Task: estimate the PBEsol on r2SCAN+rVV10 geometries result for Zr-substituted perovskite SrTiO3 (1 Zr on Ti sites per 4 formula units) ((001) layer biaxially strained by +3%, P1 space group, pseudocubic a axis no longer than b) (remark: not checked against measurements; for one orientation of the dopants; its symmetry isn't settled).
Answer: mean Born effective charge of Sr along a 2.59 e, mean Born effective charge of Sr along b 2.59 e, mean Born effective charge of Sr along c 2.46 e, mean Born effective charge of Zr along a 6.28 e, mean Born effective charge of Zr along b 6.28 e and mean Born effective charge of Zr along c 6.43 e

Q: What does a collision-limit estimate on PBE0-D3(BJ) with Lindemann falloff give for the gas-phase reaction Sc(acac)3 → Sc(CH3C(O)CHCO)(acac)2 + CH3 (acac: acetylacetonate) (remark: not checked against measurements)?
A: The log10 of an upper bound on the rate constant in s⁻¹ (300 °C, in 100 Pa of N2) is -14.8.

Task: estimate the B3LYP-D4/C-PCM result for the aqueous cleavage of the Hf-N bond of Hf(OH)3-NH2 (a cluster model of the oxidised surface of a nitride of Hf) by acid hydrolysis with H3O⁺ (3 further explicit waters, etchant at 1 mol/L, hydrolysis) (remark: this method missed its lab check; the metal has fewer neighbors than in many solids, so may react far more easily than its film; the metal may hold too few waters; ωB97M-V's barriers on metals are below measured ones).
Answer: Gibbs energy rise at 25 °C (between the two points that set ωB97M-V's barrier) 47.1 kJ/mol

Task: estimate the DFT (r2SCAN) result for a Zn atom (bonded to 4 O; 2.42 Å from the defect) at interstitial H (charge -1; as a hydroxyl; nearest metals Zn at 2.3 Å, Zn at 2.4 Å, Ga at 3.0 Å, In at 3.0 Å and Zn at 3.0 Å) in underdense amorphous InGaZnO4 of density 5.53 g/cm³ (remark: not checked against measurements; a learned potential made the glass; metals trap two of the electrons, and in HSE06 such forms are almost never as stable as charge +1; includes a lasting rearrangement of the glass; without the cell's charged background, about 0.2 eV higher per unit of positive charge; with the core hole its sign may differ).
Answer: initial-state Zn 1s binding-energy shift (relative to its element's mean in the defect-free film) 0.28 eV and initial-state Zn 1s binding-energy shift (relative to the same atom without the defect) 0.31 eV

Q: What does DFT (PBEsol) give for the band of the C-H stretch of CH3 bonded to N (one mode per cell) at the reacting site after the step O-H* + SiMe3(NMe2) → O-SiMe2(NMe2)* + CH4 on a-SiO2 surface at a coverage of 4.1 OH/nm² (cell area 1.5 nm²) (remark: not checked against measurements; one small patch, and a learned potential made the glass; the product may have lower forms; rough, from few k-points)?
A: The infrared intensity (per cell, summed over both in-plane directions) is 3.2 km/mol.

Q: What does r2SCAN+rVV10 give for the reaction Et2S → C2H5S* + C2H5* (Et2S = diethyl sulfide) on bare Cu(111) (0.88 nm² cell) (remark: this method missed its lab check on barriers; a structure isn't fully relaxed)?
A: The activation barrier (from the adsorbed state) is 1.42 eV and the transition-state energy (relative to the separated reactants) is 0.16 eV.

Task: estimate the DFT (r2SCAN) result for a Zn atom (neighbours O at 1.99, 2.00, 2.06, 2.19 and 2.22 Å; nearest metal Zn at 2.76 Å) in amorphous indium gallium zinc oxide with an atomic ratio of In:Ga:Zn = 2:3:1 (pristine, quenched model 2) (remark: not checked against measurements; a learned potential made the glass).
Answer: initial-state Zn 1s binding-energy shift (relative to its element's mean in the defect-free film) -0.03 eV

Task: estimate the ωB97M-V//ωB97X-D3(BJ) result for the gas-phase electron-impact dissociative ionization Sn(NH2)4 + e⁻ → NH2⁺ + Sn(NH2)3 + 2e⁻ (remark: not checked against measurements).
Answer: thermochemical threshold energy at 0 K 14.25 eV